DFT results

With PBEsol, we obtain for LiCuSc2S4 [I-42m] (cell parameters taken from LiCuSc2Se4) (remark: without LO-TO splitting) an ω_max(Γ) of 300 cm^-1. Calculations on MoSiGe [P3212] ((0001) biaxial strain, ε∥ = +1.5%, ε⊥ = 0) with PET-MAD-S 1.6 (machine-learned potential) (remark: without LO-TO splitting) yield an ω_max(Γ) of 341 cm^-1.